tetragonal LaGaGe$_2$ (P4/mmm) | DFT (r2SCAN) | plasma frequency ω$_p$ 6.48 eV | square root of the mean-square Fermi velocity 9.19 ×10⁵ m/s | product of resistivity and mean free path 11.4 ×10⁻¹⁶ Ω m² | lowest plasma frequency ω$_p$ 5.99 eV | Drude plasma energy (maximum over directions) 6.71 eV | electrical resistivity times electron mean free path (ρ·λ) for transport along the best axis 10.9 ×10⁻¹⁶ Ω m²
tetragonal MgZrPt$_2$Sb$_2$ (I$\bar{4}$2d) | DFT (r2SCAN) | Bader volume averaged over Mg sites 6.1 Å3 | Bader volume averaged over Zr sites 14.5 Å3 | Bader volume averaged over Pt sites 27.4 Å3 | Bader volume averaged over Sb sites 26.4 Å3
tetragonal WRh$_9$Ga$_2$ (P4/mmm) | DFT (r2SCAN) | Bader volume averaged over W sites 12.6 Å3 | Bader volume averaged over Rh sites 14.7 Å3 | Bader volume averaged over Ga sites 11.1 Å3
tetragonal SrRhGeN (P4/nmm) | DFT (r2SCAN) | width of the hyperbolic frequency range 0.25 eV | absorptive part ε$_2$ of the interband dielectric function averaged from 800 to 2500 nm 19
C17H17ClIN3O (Cc) | r²SCAN+rVV10 | Bader volume averaged over C sites 10.5 Å3 | Bader volume averaged over H sites 6.4 Å3 | Bader volume averaged over O sites 14.7 Å3 | Bader volume averaged over N sites 11.0 Å3 | Bader volume averaged over I sites 58.6 Å3 | Bader volume averaged over Cl sites 31.3 Å3
rhombohedral LaAg$_8$Se$_6$ (R$\bar{3}$) | DFT (r2SCAN) | product of resistivity and electron mean free path along the least favourable axis 44.5 ×10⁻¹⁶ Ω m²
tetragonal NiCrSbO$_6$ (P4$_2$nm) | hybrid DFT (HSE06) | computed E$_{gap}$ 0.96 eV
tetragonal Tl$_4$Ru$_2$OCl$_{10}$ (I4/mmm) | r²SCAN+rVV10 | Bader volume averaged over Tl sites 28.6 Å3 | Bader volume averaged over Ru sites 12.1 Å3 | Bader volume averaged over O sites 12.1 Å3 | Bader volume averaged over Cl sites 26.8 Å3
hexagonal Y$_{10}$Sn$_3$Sb$_3$ (P$\bar{6}$2m), 121Sb Mössbauer spectrum | DFT (r2SCAN) | chemical isomer shift of antimony with respect to InSb 1.56 mm/s | e²qQ for Sb -3.65 mm/s | Sb-site V$_{zz}$ 8.32 ×10²¹ V/m² | EFG asymmetry (Sb) 0.07
tetragonal Sr$_2$Pt$_4$Al$_3$Ge (P$\bar{4}$m2) | DFT (r2SCAN) | density of electronic states at ε$_F$ 0.45 per eV per atom
tetragonal MgIr$_4$Ge$_6$ (I$\bar{4}$2m) | DFT (r2SCAN) | imaginary dielectric function ε$_2$ (interband only) at 3 eV 13 | imaginary dielectric function ε$_2$ (interband only) at 5 eV 12
Y3Mg2In4 (C2/m) | DFT (r2SCAN) | real part of the dielectric function at 633 nm 2.8 | imaginary part of the dielectric function at 633 nm 19
tetragonal BaPd$_2$SnP (P4/nmm) | DFT (r2SCAN) | absorption cross section per unit volume of a small sphere in water from 400 to 700 nm 29 μm²/μm³ | absorption cross section per unit volume of a small sphere in water from 700 to 1350 nm 6.8 μm²/μm³
orthorhombic K$_2$PdP$_2$S$_6$ (Pnma) | r²SCAN+rVV10 | effective hole mass parallel to b 0.68 m_e | m*$_h$,a 1.6 m_e | c-axis hole effective mass 5.5 m_e
monoclinic CsNaCeO$_3$ (P2$_1$/m) | hybrid DFT (HSE06) | computed direct band gap 4.20 eV | bandgap calculated with spin–orbit coupling (SOC) 4.04 eV | computed spin-orbit-corrected direct band-gap energy 4.08 eV
tetragonal FeSnRuO$_6$ (P4$_2$nm) | r²SCAN+U | bulk-to-shear modulus ratio 2.27 | P-wave velocity V$_P$ 7.36 km s⁻¹ | transverse elastic wave velocity v$_t$ 3.88 km s⁻¹ | average acoustic velocity 4.33 km s⁻¹ | T$_D$ 579 K | minimum phonon thermal conductivity 1.7 W m⁻¹ K⁻¹
rhombohedral NbPo$_2$ (R3m) | r²SCAN+rVV10 | Nb-site V$_{zz}$ -7.64 ×10²¹ V/m² | EFG asymmetry (Nb) 0.00 | absolute value of the nuclear quadrupole coupling constant of niobium 59.1 MHz | highest nuclear quadrupole resonance frequency of niobium 9.85 MHz
Mg3PdGa (Pm) | DFT (r2SCAN) | average Bader charge of Mg 1.32 e | average Bader charge of Pd -2.63 e | average Bader charge of Ga -1.32 e
monoclinic Mg$_4$PdBi (C2/c) | DFT (r2SCAN) | atomic volume 22.9 Å³ per atom
LaTaGe3 (P63/mmc) | DFT (r2SCAN) | unscreened free-carrier plasma energy ħω_p 3.43 eV | unscreened plasma energy (minimum over polarisation directions) 3.27 eV | lowest plasmon excitation energy 16.36 eV | solar absorptance at zero transmittance 48 % | visible light transmittance of a 10 nm film 19 % | width of the hyperbolic frequency range 0.00 eV
monoclinic Tl$_2$AgHgCl$_6$ (C2/m) | r²SCAN+rVV10 | Bader volume averaged over Tl sites 31.9 Å3 | Bader volume averaged over Ag sites 16.7 Å3 | Bader volume averaged over Hg sites 21.1 Å3 | Bader volume averaged over Cl sites 28.8 Å3
orthorhombic Ti$_3$Sn | DFT (r2SCAN) | Bader volume averaged over Ti sites 14.5 Å3 | Bader volume averaged over Sn sites 28.5 Å3
tetragonal HfZr$_2$Sn (P4/mmm) | DFT (r2SCAN) | per-atom electron population of the occupied Sn(5p) states 3.1 | tin 5p band centre (filled states only, Fermi level at zero) -3.14 eV
orthorhombic Ba$_2$SrIr (Immm) | r²SCAN+rVV10 | elastic stiffness constant C$_{44}$ 6.9 GPa | elastic stiffness constant C$_{55}$ 5.9 GPa | elastic stiffness constant C$_{66}$ 11.5 GPa